[optB88-vdW] SrAl4Ga2 in Pmm2, #25 (remark: doubtful: it includes the strain energy of another functional's geometry): E_f = -0.23 eV atom⁻¹
[SOGGA] Ba3SrBi2S in Immm: E_f = -1.20 eV atom⁻¹
[LDA] 6H-Ba4Ta2O9 in P63/m, #176 (remark: doubtful: it includes the strain energy of another functional's geometry): E_f = -3.27 eV atom⁻¹
[HSE06] AuCu2InSn4 in P-3m1 (remark: doubtful: it includes the strain energy of another functional's geometry): E_f = -0.01 eV atom⁻¹
[MACE-MPA-0 (machine-learned potential)] Zr2MoCu in P4/mmm, #123: E_f = -0.11 eV atom⁻¹
[PBEsol] Sr4CdInSnSi in Cm, #8: E_f = -0.46 eV atom⁻¹
[r²SCAN] Ag3Cu in P4/nmm, #129: E_f = 0.04 eV atom⁻¹
[r²SCAN] Ca2MgRh2 in P4/mbm, #127: E_f = -0.38 eV atom⁻¹
[SevenNet-l3i5 (machine-learned potential)] Cs2Zn7CdP2As4 in Fmm2, #42: E_f = -0.30 eV atom⁻¹
[PBEsol] BaSrNiH4 in Cmcm, #63: E_f = -0.38 eV atom⁻¹
[r²SCAN+SOC] LaAuZn2Si in Imm2 (remark: doubtful: it includes the strain energy of another functional's geometry): E_f = -0.61 eV atom⁻¹
[r²SCAN] Ba8AuN2 in C2/m, #12 (remark: doubtful): E_f = -0.45 eV atom⁻¹
[PBEsol] Cs2Li2TiSe4 in C222: E_f = -1.29 eV atom⁻¹
[TPSS] HfVO4 in I41md, #109 (remark: doubtful: it includes the strain energy of another functional's geometry): E_f = -2.90 eV atom⁻¹
[SOGGA] NiPt7Cu in Imm2, #44 (remark: doubtful: it includes the strain energy of another functional's geometry): E_f = -0.03 eV atom⁻¹
[r²SCAN] LaYBiSc3O9 in Cm, #8: E_f = -3.31 eV atom⁻¹
[rVV10] Ca2Co4Ge3P in P4mm, #99 (remark: doubtful: it includes the strain energy of another functional's geometry): E_f = -0.51 eV atom⁻¹
[PBEsol] In8P5As3 in Cm, #8: E_f = -0.20 eV atom⁻¹
[LDA] hexagonal Ga2S3 (remark: doubtful: it includes the strain energy of another functional's geometry): E_f = -0.75 eV atom⁻¹; vs experimental value: Ga2S3 (Cc): formation enthalpy -122.8 kcal/mol (298 K)
[MACE-MPA-0 (machine-learned potential)] K2NiCl4 in I4/mmm, #139: E_f = -1.45 eV atom⁻¹
[r²SCAN] Ca2ScTaO6 in Fm-3m, #225: E_f = -3.39 eV atom⁻¹
[PBEsol] Ca4LaY3Ir4Zn4 in C2, #5: E_f = -0.45 eV atom⁻¹
[HSE06] CuGaSe2 in I-42m, #121: E_f = -0.52 eV atom⁻¹; vs experimental value: CuGaSe2 (I-42d): formation enthalpy -316.6 kJ/mol
[PBEsol] Ti3MoCo2Si2Ge in Pm: E_f = -0.76 eV atom⁻¹